Relaxed structures from a DFT study of Pt on Al's site in YAl3N4 (Cm)

They can include metastable forms and reference structures, such as a clean host or a free molecule. Learned potentials proposed many of the starting structures, and made any amorphous part.

A periodic cell (Al26N36PtY9, charge +1), relaxed in r2SCAN with forces of up to 0.20 eV/Å left:
72
Lattice="0 -9.8123 0 9.1326 0 5.0285 -8.6343 -4.9061 5.0669" pbc="T T T"
N 0.12 -8.257 1.23
N 0.108 -1.551 1.204
N 0.118 -4.91 1.381
Al 1.835 -8.199 2.008
Al 1.822 -1.603 1.99
Al 1.846 -4.909 2.071
Al -1.338 -8.17 2.422
Al -1.327 -1.604 2.415
Al -1.376 -4.913 2.468
Al 4.448 -9.866 2.655
N -1.222 -9.79 3.393
N 4.627 -8.148 3.398
N 4.703 -4.954 3.411
N -1.286 -6.554 3.49
N -1.298 -3.236 3.457
N 4.526 -1.757 3.496
N 1.227 -1.585 3.798
N 6.743 -0.096 3.807
N -4.61 -9.794 3.933
N 1.281 -8.167 3.854
N 1.319 -4.886 3.931
N -4.543 -3.271 4.044
N -4.483 -6.509 4.074
Al 0.396 -3.217 4.334
Al 0.384 -9.777 4.386
Al 6.203 -8.085 4.442
Al 0.4 -6.55 4.39
Al -5.463 -11.429 4.498
Al -5.454 -8.148 4.497
Al -5.483 -4.913 4.518
Al 6.321 -4.937 4.453
Al 6.156 -1.804 4.514
Y -2.695 -9.83 4.992
Y 3.011 -11.489 5.106
Y -8.603 -11.433 5.062
Y -8.614 -8.194 5.056
Y 3.147 -8.125 5.058
Y 3.245 -4.895 5.08
Y -2.646 -3.438 5.227
Y -2.551 -6.418 5.374
N 0.419 -12.686 6.339
N 3.357 -9.797 6.34
N -2.545 -11.511 6.358
N -2.619 -8.215 6.396
N 6.037 -8.177 6.445
N 0.173 -6.746 6.399
N 3.414 -6.522 6.444
N 3.459 -3.279 6.439
N -5.834 -11.442 6.486
N 0.118 -9.763 6.502
N -5.859 -8.186 6.485
N -5.736 -4.912 6.527
N 6.051 -4.915 6.491
N 6.041 -1.638 6.492
Pt -0.37 -4.697 6.592
Al -0.812 -11.368 7.102
Al 5.065 -9.813 7.087
Al -0.888 -8.217 7.151
Al 5.125 -6.528 7.196
Al 5.144 -3.271 7.184
Al -4.088 -11.446 7.455
Al 1.918 -9.776 7.513
Al -4.141 -8.238 7.49
Al 1.92 -6.552 7.519
N -2.084 -5.315 7.484
Al 2.02 -13.026 7.566
N 2.063 -11.401 8.515
N 2.052 -8.157 8.504
N 2.016 -4.894 8.53
N -1.406 -11.466 8.968
N -1.445 -8.206 9.01
Y 0.24 -4.904 9.86

A periodic cell (Al26N36PtY9, atomic moments summing to 0.8 μB), relaxed in r2SCAN with forces of up to 0.24 eV/Å left:
72
Lattice="0 -9.8123 0 9.1326 0 5.0285 -8.6343 -4.9061 5.0669" pbc="T T T"
N 0.157 -8.178 1.318
N 0.164 -4.887 1.333
N 0.15 -1.604 1.315
Al 1.873 -8.184 2.051
Al 1.876 -4.894 2.063
Al 1.865 -1.617 2.054
Al -1.32 -4.895 2.437
Al -1.32 -8.165 2.452
Al -1.32 -1.635 2.457
Al 4.532 -9.811 2.588
N -1.213 -9.804 3.431
N -1.197 -6.527 3.429
N 4.732 -4.898 3.407
N -1.208 -3.272 3.446
N 4.637 -8.118 3.482
N 4.64 -1.682 3.491
N 1.296 -8.198 3.878
N 1.334 -4.899 3.919
N 1.289 -1.613 3.888
N -4.609 -9.813 3.977
N -4.597 -6.524 4.001
N -4.588 -3.292 4.014
N 6.96 -9.778 4.147
Al 0.41 -9.809 4.423
Al 0.45 -6.552 4.384
Al 6.344 -4.896 4.439
Al 0.438 -3.258 4.415
Al -5.489 -11.454 4.49
Al -5.488 -8.175 4.491
Al 6.242 -8.096 4.52
Al -5.523 -4.91 4.5
Al 6.248 -1.681 4.518
Y 9.026 -9.787 5.002
Y 3.253 -4.91 5.042
Y 3.14 -11.477 5.093
Y -8.607 -11.442 5.058
Y -2.685 -9.818 5.058
Y -8.607 -8.156 5.052
Y 3.141 -8.163 5.085
Y -2.653 -6.498 5.091
Y -2.644 -3.34 5.124
N 0.298 -6.737 6.326
N 0.282 -12.887 6.372
N -2.555 -11.477 6.399
N 3.382 -9.818 6.389
N -2.551 -8.155 6.393
N 3.426 -6.523 6.405
N 3.412 -3.305 6.421
N -5.807 -11.44 6.504
N 0.131 -9.819 6.501
N -5.804 -8.168 6.502
N 6.036 -8.151 6.545
N -5.779 -4.902 6.521
N 6.065 -4.9 6.493
N 6.039 -1.65 6.545
N -2.594 -4.935 6.599
Al -0.832 -11.446 7.126
Al 5.084 -9.81 7.135
Al -0.826 -8.19 7.113
Al 5.109 -6.524 7.154
Al 5.103 -3.284 7.162
Pt -0.754 -5.11 7.323
Al -4.059 -11.439 7.504
Al 1.905 -9.821 7.506
Al -4.052 -8.171 7.505
Al 1.938 -6.569 7.478
Al 1.899 -3.263 7.48
N 2.035 -11.455 8.488
N 2.037 -8.183 8.48
N 1.943 -4.922 8.464
N -1.413 -11.444 9.005
N -1.412 -8.159 9

A periodic cell (Al53N72PtY18, charge +1), relaxed in r2SCAN with forces of up to 0.12 eV/Å left:
144
Lattice="-6.4205 -3.2708 -10.0826 -5.9223 -11.4476 0.0128 -11.8446 6.5415 0.0256" pbc="T T T"
Y -12.35 -1.603 -10.064
Y -18.263 -0.012 -10.052
Y -18.222 -9.747 -10.004
Y -18.212 -6.604 -9.997
Y -18.252 -3.305 -10.045
N -12.197 -13.083 -8.729
N -15.314 -9.883 -8.737
N -12.164 -9.806 -8.737
N -15.307 -6.467 -8.736
N -12.16 -6.538 -8.738
N -18.111 -4.961 -8.692
N -12.197 -3.251 -8.733
N -18.112 -1.658 -8.713
N -12.201 0.055 -8.713
N -18.116 1.632 -8.716
N -21.353 -8.178 -8.554
N -9.512 -8.178 -8.606
N -21.366 -4.906 -8.577
N -9.524 -4.899 -8.61
N -15.448 -3.282 -8.605
N -9.535 -1.62 -8.616
N -15.452 -0.008 -8.603
N -18.152 -8.179 -8.452
Al -10.477 -9.803 -7.991
Al -10.471 -6.543 -7.992
Al -16.402 -4.896 -7.958
Al -10.493 -3.27 -7.989
Al -16.412 -1.641 -7.97
Al -10.493 -0.009 -7.977
Al -16.42 1.623 -7.962
Al -22.343 -6.528 -7.949
Pt -16.32 -8.173 -7.833
Al -13.625 -9.824 -7.624
Al -13.617 -6.523 -7.621
Al -19.624 -4.906 -7.591
Al -7.757 -4.906 -7.634
Al -13.677 -3.269 -7.62
Al -19.598 -1.641 -7.607
Al -7.76 -1.634 -7.635
Al -13.71 -0.005 -7.606
Al -19.702 -8.178 -7.432
N -13.631 -8.174 -6.652
N -7.644 -6.547 -6.65
N -7.65 -3.268 -6.655
N -13.573 -11.443 -6.639
N -13.564 -4.902 -6.632
N -19.473 -3.272 -6.617
N -13.558 -1.64 -6.635
N -13.643 1.586 -6.56
N -19.559 -6.496 -6.545
N -11.089 -9.797 -6.123
N -11.092 -6.55 -6.125
N -16.976 -4.921 -6.089
N -11.064 -3.272 -6.122
N -16.971 -1.639 -6.102
N -5.169 -1.627 -6.136
N -11.073 0.011 -6.11
N -17.012 1.633 -6.112
N -17.208 -8.178 -5.93
Al -11.964 -11.439 -5.604
Al -11.977 -8.174 -5.588
Al -6.034 -6.552 -5.622
Al -11.949 -4.902 -5.6
Al -17.863 -3.267 -5.584
Al -6.043 -3.269 -5.63
Al -11.95 -1.643 -5.6
Al -17.956 -6.48 -5.51
Al -12.039 1.575 -5.523
Y -9.147 -9.81 -5.044
Y -15.144 -8.169 -5.016
Y -9.153 -6.546 -5.048
Y -15.04 -4.906 -4.994
Y -9.138 -3.27 -5.036
Y -15.043 -1.646 -5.005
Y -3.288 -1.624 -4.982
Y -9.137 0.006 -5.027
Y -15.134 1.62 -4.954
N -8.998 -11.417 -3.663
N -8.995 -8.176 -3.694
N -14.907 -6.555 -3.656
N -8.997 -4.913 -3.695
N -8.993 -1.634 -3.687
N -8.999 1.652 -3.69
N -12.245 -8.175 -3.562
N -6.309 -6.551 -3.583
N -12.246 -4.909 -3.563
N -14.894 -3.275 -3.643
N -6.314 -3.269 -3.59
N -12.239 -1.637 -3.557
N -14.908 -0.028 -3.64
N -6.324 0.01 -3.584
N -14.911 3.27 -3.644
N -18.175 -6.522 -3.499
N -18.152 -3.277 -3.545
N -12.254 1.62 -3.514
Al -7.279 -8.186 -2.968
Al -7.271 -4.911 -2.981
Al -7.275 -1.627 -2.967
Al -7.297 -11.431 -2.924
Al -13.196 -6.549 -2.918
Al -13.188 -3.272 -2.908
Al -13.209 -0.014 -2.899
Al -7.29 1.646 -2.949
Al -13.214 3.271 -2.907
Al -10.48 -8.178 -2.583
Al -10.486 -4.908 -2.595
Al -4.554 -3.272 -2.567
Al -10.478 -1.633 -2.579
Al -4.562 0.017 -2.574
Al -10.471 1.635 -2.558
Al -16.391 -6.537 -2.539
Al -16.386 -3.275 -2.548
Al -16.393 -0.021 -2.539
N -10.364 -9.8 -1.58
N -10.369 -6.54 -1.588
N -16.243 -4.906 -1.554
N -4.425 -4.915 -1.594
N -10.365 -3.274 -1.589
N -16.256 -1.652 -1.552
N -4.432 -1.628 -1.601
N -10.349 -0.003 -1.586
N -10.34 3.275 -1.579
N -7.843 -8.188 -1.113
N -7.833 -4.906 -1.135
N -7.837 -1.622 -1.111
N -1.935 0.008 -1.074
N -7.848 1.638 -1.08
N -13.721 -6.54 -1.028
N -13.713 -3.278 -1.018
N -13.764 -0.008 -1.034
N -13.776 3.272 -1.044
Al -8.707 -6.542 -0.65
Al -8.702 -3.268 -0.65
Al -8.743 -9.805 -0.568
Al -2.811 -4.911 -0.56
Al -2.817 -1.632 -0.566
Al -8.73 0.001 -0.576
Al -8.727 3.275 -0.552
Al -14.639 -4.907 -0.53
Al -14.643 -1.646 -0.522
Y -5.931 -8.177 0.007
Y -5.932 -4.901 0.002
Y -5.927 -1.624 0.009
Y -11.845 6.54 0.023

A periodic cell (Al53N72PtY18, charge +3), relaxed in r2SCAN:
144
Lattice="-6.4205 -3.2708 -10.0826 -5.9223 -11.4476 0.0128 -11.8446 6.5415 0.0256" pbc="T T T"
Y -18.239 -9.653 -9.897
Y -18.21 -6.693 -9.866
N -12.195 -3.213 -8.753
N -12.191 -13.094 -8.748
N -15.27 -9.994 -8.735
N -12.16 -9.8 -8.749
N -12.149 -6.527 -8.745
N -15.265 -6.355 -8.734
N -18.097 -5.005 -8.695
N -18.117 -1.691 -8.736
N -12.193 0.113 -8.726
N -18.115 1.622 -8.74
N -21.322 -8.184 -8.588
N -9.51 -8.176 -8.62
N -21.368 -4.896 -8.591
N -9.523 -4.899 -8.631
N -15.441 -3.264 -8.616
N -9.527 -1.636 -8.624
N -15.454 -0.02 -8.623
Pt -16.012 -8.175 -8.427
Al -10.511 -13.037 -7.986
Al -10.474 -9.787 -7.999
Al -10.456 -6.537 -7.998
Al -16.38 -4.838 -7.956
Al -10.489 -3.273 -8
Al -16.422 -1.649 -7.983
Al -10.478 -0.065 -7.982
Al -16.437 1.582 -7.977
Al -7.76 -4.913 -7.65
Al -13.535 -9.842 -7.555
Al -19.652 -4.879 -7.622
Al -13.662 -3.249 -7.627
Al -7.75 -1.653 -7.641
Al -19.6 -1.644 -7.623
Al -13.735 -0.021 -7.637
N -17.572 -8.177 -7.452
Al -13.52 -6.495 -7.549
Al -19.86 -8.178 -7.362
N -7.649 -6.555 -6.66
N -7.65 -3.282 -6.662
N -13.556 -11.473 -6.627
N -13.58 -8.169 -6.605
N -19.569 -6.499 -6.602
N -13.543 -4.864 -6.611
N -19.469 -3.283 -6.626
N -13.546 -1.618 -6.641
N -13.659 1.594 -6.607
N -5.16 -1.642 -6.151
N -11.091 -9.809 -6.132
N -17.41 -8.176 -6.111
N -11.088 -6.536 -6.126
N -16.962 -4.921 -6.1
N -11.046 -3.261 -6.123
N -16.967 -1.64 -6.112
N -11.065 0.02 -6.127
N -17.013 1.623 -6.133
Al -11.954 -11.452 -5.596
Al -11.957 -8.17 -5.56
Al -6.043 -6.56 -5.632
Al -11.929 -4.884 -5.582
Al -17.865 -3.252 -5.587
Al -6.047 -3.281 -5.644
Al -11.942 -1.653 -5.599
Al -18.014 -6.376 -5.491
Al -12.101 1.477 -5.5
Y -15.245 -8.16 -5.154
Y -9.15 -9.781 -5.051
Y -9.15 -6.523 -5.039
Y -15.013 -4.902 -4.973
Y -9.123 -3.281 -5.024
Y -15.037 -1.664 -5.008
Y -3.298 -1.61 -4.984
Y -9.121 -0.014 -5.021
Y -15.161 1.601 -4.954
N -9.01 1.715 -3.776
N -9.001 -11.399 -3.68
N -9.013 -8.153 -3.685
N -14.899 -6.624 -3.713
N -9.007 -1.649 -3.671
N -14.92 3.268 -3.674
N -12.22 -8.178 -3.557
N -18.176 -6.523 -3.55
N -6.316 -6.548 -3.586
N -12.25 -4.912 -3.551
N -9.031 -4.91 -3.642
N -18.152 -3.272 -3.561
N -14.873 -3.276 -3.62
N -6.324 -3.278 -3.6
N -12.239 -1.635 -3.565
N -14.908 -0.039 -3.649
N -6.338 0.011 -3.602
N -12.255 1.628 -3.561
Al -7.286 -8.182 -2.981
Al -7.284 -4.913 -2.97
Al -7.273 -1.628 -2.976
Al -7.302 1.668 -2.993
Al -7.305 -11.413 -2.936
Al -13.185 -6.576 -2.932
Al -13.165 -3.27 -2.885
Al -13.213 -0.024 -2.906
Al -13.229 3.27 -2.928
Al -10.497 -8.184 -2.569
Al -16.374 -6.55 -2.571
Al -10.526 -4.908 -2.553
Al -16.387 -3.272 -2.559
Al -4.562 -3.276 -2.578
Al -10.502 -1.623 -2.577
Al -4.569 0.018 -2.584
Al -10.448 1.66 -2.587
Al -16.395 -0.03 -2.542
N -10.365 -9.814 -1.58
N -16.224 -4.921 -1.588
N -4.427 -4.92 -1.608
N -16.249 -1.662 -1.552
N -4.437 -1.631 -1.62
N -10.347 0.028 -1.62
N -10.339 3.286 -1.596
N -10.443 -6.559 -1.511
N -10.444 -3.243 -1.514
N -7.847 -8.201 -1.133
N -7.872 -4.904 -1.1
N -7.833 -1.608 -1.128
N -1.928 0 -1.095
N -7.858 1.647 -1.124
N -13.775 3.268 -1.074
N -13.683 -6.544 -1.026
N -13.66 -3.282 -0.981
N -13.755 -0.007 -1.049
Al -8.728 -6.586 -0.685
Al -8.722 -3.219 -0.688
Al -8.743 -9.822 -0.58
Al -14.625 -4.91 -0.576
Al -2.819 -1.638 -0.584
Al -8.728 0.017 -0.605
Al -8.724 3.278 -0.573
Al -14.633 -1.646 -0.528
Al -14.654 1.628 -0.547
Y -5.94 -8.174 -0.002
Y -17.76 -4.919 0.008
Y -5.931 -4.891 -0.004
Y -5.923 -1.607 0.004
Y -11.82 -0.068 0.008
Y -5.945 1.709 -0.011
Y -11.848 3.236 0.011

A periodic cell (Al53N72PtY18, charge -1), relaxed in r2SCAN with forces of up to 0.13 eV/Å left:
144
Lattice="-6.4205 -3.2708 -10.0826 -5.9223 -11.4476 0.0128 -11.8446 6.5415 0.0256" pbc="T T T"
Y -12.355 -8.188 -10.058
Y -12.408 -4.932 -10.059
Y -18.239 -3.296 -10.055
Y -18.225 -9.814 -10.003
Y -18.126 -6.612 -9.943
N -15.253 -10.102 -8.799
N -15.243 -6.205 -8.795
N -12.205 -13.089 -8.724
N -12.146 -9.828 -8.732
N -12.161 -6.562 -8.711
N -18.106 -4.919 -8.685
N -12.212 -3.294 -8.727
N -18.125 -1.645 -8.717
N -12.236 -0.047 -8.726
N -18.125 1.629 -8.71
N -21.389 -8.176 -8.557
N -9.509 -8.186 -8.605
N -21.365 -4.911 -8.579
N -9.523 -4.924 -8.601
N -15.451 -3.196 -8.622
N -9.543 -1.689 -8.606
N -15.466 0.011 -8.608
N -18.218 -8.221 -8.53
Al -10.465 -9.815 -7.988
Al -10.479 -6.556 -7.98
Al -16.347 -4.877 -8.01
Al -10.506 -3.301 -7.988
Al -16.416 -1.62 -7.982
Al -10.514 -0.044 -7.989
Al -16.422 1.63 -7.961
Al -22.345 -6.534 -7.948
Pt -16.446 -8.779 -7.779
Al -13.721 -6.511 -7.682
Al -13.622 -9.846 -7.631
Al -19.614 -4.901 -7.599
Al -7.764 -4.914 -7.629
Al -13.698 -3.282 -7.619
Al -7.774 -1.651 -7.634
Al -19.601 -1.637 -7.606
Al -13.716 -0.029 -7.603
Al -19.697 -8.186 -7.473
N -13.583 -8.184 -6.672
N -13.556 -11.465 -6.635
N -19.568 -6.49 -6.564
N -7.638 -6.548 -6.642
N -13.564 -4.91 -6.611
N -19.478 -3.263 -6.616
N -7.646 -3.282 -6.646
N -13.579 -1.665 -6.617
N -13.661 1.57 -6.571
N -11.072 -9.814 -6.126
N -11.065 -6.552 -6.111
N -16.971 -4.9 -6.106
N -11.073 -3.297 -6.118
N -16.974 -1.628 -6.105
N -5.159 -1.637 -6.133
N -11.109 -0.054 -6.092
N -17.008 1.635 -6.105
N -17.249 -8.164 -5.912
Al -11.959 -11.447 -5.606
Al -11.97 -8.176 -5.614
Al -17.949 -6.479 -5.554
Al -6.03 -6.548 -5.615
Al -11.956 -4.921 -5.596
Al -17.861 -3.269 -5.601
Al -6.043 -3.27 -5.622
Al -11.966 -1.675 -5.585
Al -12.033 1.579 -5.565
Y -15.171 -8.132 -5.116
Y -9.161 0.036 -5.066
Y -9.141 -9.816 -5.042
Y -9.139 -6.535 -5.037
Y -15.049 -4.897 -4.996
Y -9.147 -3.264 -5.043
Y -15.053 -1.646 -4.991
Y -3.273 -1.622 -4.988
Y -15.122 1.621 -4.947
N -8.994 -11.421 -3.657
N -8.984 -8.178 -3.705
N -14.905 -6.562 -3.68
N -8.979 -4.897 -3.695
N -8.995 -1.604 -3.731
N -9.012 1.701 -3.741
N -12.227 -8.168 -3.569
N -6.304 -6.546 -3.575
N -18.141 -3.278 -3.552
N -14.879 -3.274 -3.626
N -6.309 -3.256 -3.588
N -14.908 -0.028 -3.632
N -6.315 0.031 -3.602
N -14.915 3.279 -3.637
N -18.174 -6.514 -3.499
N -12.233 -4.915 -3.549
N -12.244 -1.648 -3.543
N -12.268 1.616 -3.512
Al -7.269 -8.196 -2.976
Al -7.271 -4.894 -2.958
Al -7.28 -1.593 -2.996
Al -7.305 1.675 -2.986
Al -13.198 -6.55 -2.929
Al -19.134 -4.898 -2.898
Al -13.17 -3.279 -2.88
Al -13.202 -0.013 -2.898
Al -13.209 3.274 -2.914
Al -10.468 -8.171 -2.586
Al -16.385 -6.534 -2.556
Al -10.459 -4.897 -2.576
Al -4.555 -3.259 -2.557
Al -10.462 -1.625 -2.589
Al -4.563 0.02 -2.574
Al -10.475 1.655 -2.591
Al -16.376 -3.277 -2.543
Al -16.387 -0.019 -2.528
N -10.35 -9.794 -1.584
N -10.342 -6.537 -1.593
N -16.23 -4.905 -1.555
N -4.428 -4.91 -1.587
N -10.337 -3.253 -1.605
N -4.449 -1.617 -1.576
N -10.347 0.019 -1.612
N -10.346 3.283 -1.588
N -16.244 -1.657 -1.542
N -7.83 -1.567 -1.182
N -7.822 -8.215 -1.145
N -7.831 -4.891 -1.114
N -1.926 -0.003 -1.071
N -7.856 1.662 -1.117
N -13.732 -6.541 -1.042
N -13.675 -3.282 -0.988
N -13.763 -0.007 -1.031
N -13.782 3.274 -1.043
Al -8.738 -9.814 -0.562
Al -8.692 -6.566 -0.641
Al -2.81 -4.912 -0.555
Al -8.7 -3.203 -0.594
Al -2.828 -1.633 -0.55
Al -8.73 0.024 -0.602
Al -8.731 3.283 -0.563
Al -14.617 -4.902 -0.52
Al -14.621 -1.656 -0.51
Y -5.937 -8.184 0.008
Y -17.753 -4.912 0.036
Y -5.943 1.604 -0.006
Y -11.844 3.264 0.023

A periodic cell (Al53N72PtY18, charge -3), relaxed in r2SCAN:
144
Lattice="-6.4205 -3.2708 -10.0826 -5.9223 -11.4476 0.0128 -11.8446 6.5415 0.0256" pbc="T T T"
Y -12.402 -11.421 -10.044
Y -18.097 -9.843 -10.012
Y -12.367 -8.184 -10.042
Y -18.129 -6.594 -10
N -15.294 -10.192 -8.967
N -18.364 -8.225 -8.755
N -15.204 -6.211 -8.82
N -12.217 -13.08 -8.735
N -12.206 -9.802 -8.689
N -12.126 -6.536 -8.736
N -18.096 -4.916 -8.687
N -12.218 -3.302 -8.742
N -18.118 -1.654 -8.736
N -12.259 -0.088 -8.715
N -18.125 1.617 -8.725
N -21.448 -8.181 -8.559
N -9.506 -8.193 -8.605
N -21.377 -4.914 -8.577
N -9.507 -4.921 -8.609
N -15.449 -3.21 -8.639
N -9.549 -1.711 -8.61
N -15.472 0.002 -8.61
Al -10.516 -13.082 -7.983
Al -10.504 -9.816 -7.984
Al -10.457 -6.547 -7.988
Al -16.336 -4.903 -8.025
Al -10.515 -3.307 -8
Al -16.408 -1.63 -7.994
Al -10.53 -0.036 -7.986
Al -16.424 1.626 -7.969
Al -13.682 -6.511 -7.685
Al -13.821 -9.786 -7.639
Pt -16.309 -8.988 -7.556
Al -19.682 -8.198 -7.567
Al -19.598 -4.926 -7.609
Al -7.756 -4.913 -7.645
Al -13.704 -3.291 -7.631
Al -19.589 -1.653 -7.619
Al -7.784 -1.641 -7.645
Al -13.713 -0.035 -7.6
N -13.447 -8.11 -6.668
N -7.618 -6.555 -6.667
N -7.625 -3.285 -6.66
N -13.555 -11.468 -6.648
N -19.534 -6.519 -6.58
N -13.547 -4.908 -6.625
N -19.454 -3.279 -6.633
N -13.62 -1.692 -6.612
N -13.645 1.581 -6.593
N -11.03 -9.822 -6.117
N -10.998 -6.53 -6.118
N -16.946 -4.917 -6.112
N -11.079 -3.312 -6.132
N -16.979 -1.64 -6.122
N -5.151 -1.635 -6.138
N -11.174 -0.143 -6.068
N -16.989 1.629 -6.106
N -17.183 -8.174 -5.787
Al -11.963 -11.434 -5.627
Al -11.911 -8.164 -5.628
Al -17.91 -6.518 -5.554
Al -11.94 -4.933 -5.61
Al -17.841 -3.295 -5.617
Al -6.027 -3.27 -5.63
Al -12.004 -1.719 -5.575
Al -17.861 -0.011 -5.609
Al -11.99 1.576 -5.612
Y -15.068 -8.158 -5.154
Y -9.108 -9.848 -5.058
Y -9.146 -3.225 -5.08
Y -9.208 0.087 -5.138
Y -9.091 -6.533 -5.038
Y -15.023 -4.913 -5.002
Y -15.078 -1.656 -4.988
Y -3.249 -1.642 -5.016
Y -15.088 1.62 -4.966
N -8.991 -1.562 -3.775
N -8.977 -11.452 -3.664
N -8.958 -8.205 -3.742
N -14.881 -6.56 -3.677
N -8.948 -4.859 -3.745
N -8.991 1.684 -3.733
N -12.205 -8.181 -3.584
N -6.298 -6.55 -3.602
N -12.231 -4.908 -3.576
N -18.122 -3.298 -3.568
N -14.888 -3.281 -3.635
N -6.291 -3.246 -3.603
N -14.916 -0.027 -3.633
N -6.287 0.028 -3.606
N -14.906 3.272 -3.64
N -18.169 -6.517 -3.476
N -12.256 -1.664 -3.534
N -12.274 1.593 -3.484
Al -7.245 -8.22 -3.004
Al -7.255 -4.877 -2.985
Al -7.286 -1.575 -3.03
Al -7.291 1.662 -2.997
Al -13.177 -6.559 -2.928
Al -19.121 -4.916 -2.897
Al -13.181 -3.282 -2.887
Al -13.207 -0.021 -2.897
Al -13.193 3.26 -2.918
Al -10.453 -8.182 -2.629
Al -16.358 -6.546 -2.568
Al -10.445 -4.885 -2.633
Al -4.545 -3.261 -2.561
Al -10.447 -1.621 -2.616
Al -4.549 0.012 -2.587
Al -10.465 1.654 -2.608
Al -16.363 -3.293 -2.527
Al -16.394 -0.02 -2.527
N -10.311 -6.527 -1.717
N -10.306 -3.261 -1.658
N -10.328 -9.797 -1.604
N -4.436 -4.912 -1.582
N -4.432 -1.62 -1.577
N -10.344 0.011 -1.618
N -10.319 3.276 -1.587
N -16.193 -4.922 -1.548
N -16.277 -1.656 -1.531
N -7.805 -8.239 -1.199
N -7.81 -4.892 -1.155
N -7.831 -1.568 -1.216
N -1.905 -0.008 -1.069
N -7.838 1.648 -1.118
N -13.676 -6.564 -1.044
N -13.7 -3.265 -1.013
N -13.778 -0.017 -1.028
N -13.78 3.263 -1.042
Al -8.692 -6.582 -0.727
Al -8.722 -9.814 -0.573
Al -2.814 -4.919 -0.552
Al -8.69 -3.213 -0.625
Al -2.812 -1.635 -0.552
Al -8.727 0.02 -0.617
Al -8.694 3.286 -0.569
Al -14.554 -4.925 -0.492
Al -14.643 -1.663 -0.51
Y -17.718 -4.909 0.032
Y -5.994 -1.662 -0.003
Y -11.82 -0.037 0.014
Y -5.923 1.604 -0.019
Y -11.827 3.258 0.005

A periodic cell (Al53N72PtY18, charge -2, atomic moments summing to 0.8 μB), relaxed in r2SCAN:
144
Lattice="-6.4205 -3.2708 -10.0826 -5.9223 -11.4476 0.0128 -11.8446 6.5415 0.0256" pbc="T T T"
Y -12.373 -11.445 -10.068
Y -12.357 -8.187 -10.054
Y -18.181 -9.836 -10.022
Y -18.124 -6.619 -9.965
N -15.236 -10.139 -8.869
N -15.221 -6.21 -8.809
N -12.21 -13.088 -8.733
N -12.154 -9.823 -8.723
N -12.141 -6.557 -8.728
N -18.098 -4.925 -8.691
N -12.213 -3.302 -8.737
N -18.116 -1.652 -8.731
N -12.242 -0.07 -8.726
N -18.123 1.62 -8.723
N -21.419 -8.18 -8.565
N -18.276 -8.242 -8.629
N -9.5 -8.19 -8.607
N -21.363 -4.916 -8.579
N -9.513 -4.923 -8.606
N -15.448 -3.206 -8.63
N -9.547 -1.694 -8.609
N -15.465 0.004 -8.615
Al -10.471 -9.819 -7.989
Al -10.466 -6.554 -7.986
Al -22.35 -6.538 -7.956
Al -16.34 -4.893 -8.019
Al -10.509 -3.303 -7.997
Al -16.408 -1.626 -7.99
Al -10.517 -0.02 -7.991
Al -16.42 1.626 -7.97
Al -13.688 -9.829 -7.653
Pt -16.426 -8.854 -7.702
Al -13.7 -6.52 -7.688
Al -19.601 -4.918 -7.606
Al -7.757 -4.916 -7.641
Al -13.697 -3.288 -7.625
Al -19.589 -1.648 -7.616
Al -7.78 -1.647 -7.644
Al -13.71 -0.033 -7.607
Al -19.689 -8.196 -7.52
N -13.51 -8.166 -6.682
N -7.625 -6.555 -6.658
N -7.635 -3.285 -6.657
N -13.553 -11.465 -6.644
N -19.556 -6.506 -6.573
N -13.554 -4.915 -6.622
N -19.462 -3.274 -6.628
N -13.593 -1.678 -6.618
N -13.657 1.569 -6.582
N -11.041 -9.821 -6.122
N -11.032 -6.546 -6.117
N -16.961 -4.913 -6.11
N -11.073 -3.305 -6.126
N -16.973 -1.636 -6.115
N -5.155 -1.638 -6.138
N -11.131 -0.092 -6.083
N -16.997 1.629 -6.11
N -17.239 -8.17 -5.833
Al -11.957 -11.44 -5.62
Al -11.941 -8.176 -5.625
Al -11.947 -4.931 -5.607
Al -17.848 -3.285 -5.611
Al -6.034 -3.274 -5.631
Al -11.978 -1.693 -5.585
Al -17.866 -0.011 -5.602
Al -12.017 1.577 -5.582
Al -17.936 -6.5 -5.549
Y -15.138 -8.152 -5.163
Y -9.143 -3.25 -5.062
Y -9.177 0.046 -5.096
Y -9.119 -9.832 -5.05
Y -9.115 -6.54 -5.043
Y -15.037 -4.906 -5.006
Y -15.059 -1.658 -4.992
Y -3.263 -1.635 -5.001
Y -15.107 1.617 -4.957
N -8.99 -11.438 -3.657
N -8.973 -8.192 -3.722
N -14.9 -6.573 -3.695
N -8.966 -4.887 -3.72
N -8.992 -1.593 -3.749
N -9.007 1.694 -3.748
N -12.215 -8.177 -3.578
N -6.3 -6.551 -3.59
N -12.232 -4.917 -3.565
N -18.137 -3.29 -3.564
N -14.882 -3.284 -3.63
N -6.3 -3.255 -3.599
N -14.913 -0.032 -3.634
N -6.306 0.028 -3.608
N -14.914 3.272 -3.636
N -18.18 -6.515 -3.485
N -12.247 -1.659 -3.542
N -12.276 1.598 -3.497
Al -7.259 -8.208 -2.99
Al -7.263 -4.891 -2.973
Al -7.28 -1.592 -3.012
Al -7.303 1.67 -2.997
Al -13.195 -6.561 -2.94
Al -19.131 -4.909 -2.895
Al -13.173 -3.285 -2.886
Al -13.205 -0.023 -2.899
Al -13.203 3.265 -2.916
Al -10.459 -8.176 -2.604
Al -16.376 -6.546 -2.573
Al -10.451 -4.896 -2.601
Al -4.553 -3.265 -2.557
Al -10.456 -1.626 -2.6
Al -4.561 0.012 -2.578
Al -10.474 1.654 -2.607
Al -16.374 -3.29 -2.543
Al -16.39 -0.026 -2.529
N -10.34 -9.798 -1.595
N -10.321 -6.534 -1.644
N -16.216 -4.918 -1.562
N -4.429 -4.918 -1.585
N -10.322 -3.26 -1.629
N -4.444 -1.624 -1.575
N -10.345 0.015 -1.619
N -10.336 3.278 -1.592
N -16.255 -1.664 -1.542
N -7.812 -8.229 -1.172
N -7.83 -1.569 -1.2
N -13.717 -6.549 -1.053
N -7.816 -4.892 -1.135
N -1.919 -0.008 -1.068
N -7.85 1.655 -1.124
N -13.683 -3.279 -1.002
N -13.77 -0.018 -1.031
N -13.783 3.266 -1.044
Al -8.686 -6.574 -0.671
Al -8.73 -9.816 -0.569
Al -2.807 -4.92 -0.555
Al -8.692 -3.212 -0.61
Al -2.822 -1.637 -0.552
Al -8.728 0.02 -0.614
Al -8.717 3.283 -0.572
Al -14.596 -4.913 -0.516
Al -14.629 -1.666 -0.511
Y -17.737 -4.916 0.03
Y -5.994 -1.668 0.011
Y -11.819 -0.036 0.018
Y -5.934 1.6 -0.017
Y -11.837 3.256 0.009
